At the MS-PBEl level, the (100) surface of SrNbIr [P4/nmm] (9.1 Å film) (remark: doubtful: it includes the strain energy of another functional's geometry) shows a surface energy of 1.35 J m-2.
According to DFT-HSE06, Pb replacing In in ScZrIn [No. 194] (1 in 12) (remark: doubtful: the cells may differ in a second way, such as a distortion that only some of them made, so their differences needn't come from the stated change) has a substitution energy of -0.33 eV.
At the DFT-r2SCAN level, a neutral Cu vacancy (7-fold site) in CaCu6Sb4 [P3] (33-atom cell, from the pure elements) shows a formation enthalpy of -0.16 eV.
At the rMS-RPBEl level, Si replacing Mo in BaMoO4 [No. 15] (1 in 4) (remark: doubtful: it includes the strain energy of another functional's geometry) shows a substitution energy of 2.43 eV.
At the DFT-r2SCAN level, a neutral Si-on-Ge antisite in Sn2GeSi9 [Pmm2] (48-atom cell) shows a mean radial displacement of the defect's first coordination shell (positive outward) of -0.036 Å and a max. displacement of host atoms of 0.037 Å.
According to DFT-HSE06, Pb replacing Ag in Ag2HgSnS2Te2 [No. 42] (1 in 8) has a calculated maximum bandgap in the neighbourhood of the Fermi energy of 0.355 eV and a calculated HOMO-LUMO gap of 0.000 eV.
At the PBE0-1/3 level, the neutral As vacancy (site 5 of 6) in Al7As6Sb [No. 160] (42-atom cell) shows a calculated HOMO-LUMO gap of 0.000 eV, a total magnetization of the cell of 1 Bohr magnetons and a largest single-site spin moment (m_max) of 0.110 Bohr magnetons.
At the HSE06+D3 level, a two-dimensional (2D) nanosheet of HfZrS4 [No. 15] (2 layers) shows a mean nearest-neighbor separation of 2.537 Å, a thickness between the outermost atoms of 8.890 Å and an average interlayer spacing of 6.012 Å.
At the DFT-r2SCAN level, BaIn6AlGa [No. 99] shows a volume per atom of 26.5 Å³/atom.
According to DFT-r2SCAN, a neutral Li interstitial in Li3As [No. 194] (24-atom cell, As-rich) has a formation enthalpy of 2.10 eV.
According to DFT-r2SCAN, Sr4Cu2Al3 [No. 12] has a lowest optical-branch frequency at the BZ center (negative for an imaginary mode) of 54.22 cm^-1.
At the BLYP level, a (11-20) slab of RbCrSe2 [No. 160] (3.8 Å film) shows a net spin moment of 0.75 μB/atom.
According to optB88-vdW, W4Sn2TeS7Se4 [No. 1] (middle pair) (remark: doubtful: it includes the strain energy of another functional's geometry) has an energy of the pair relative to the two isolated defects of 0.183 eV.
At the DFT-r2SCAN level, Pb replacing Bi (site 3 of 3) in BiTeO4 [No. 1] (1 in 8) shows a unit-cell parameter a of 5.607 Å, a length of lattice vector b of 6.941 Å, a c-axis lattice parameter of 10.06 Å, an average nearest-neighbor distance at the 5-coordinate dopant site of 2.331 Å and an atomic volume change ΔΩ/Ω_0 of 0.223 %.
According to HSE12s, the (100) surface of YZn2Ga2 [P4/nmm] (4.1 Å film) has an electron work function of 3.97 eV.
At the BEEF-vdW level, BaMgAsH [P4/nmm] shows a θ_D from elastic constants of 278.2 K.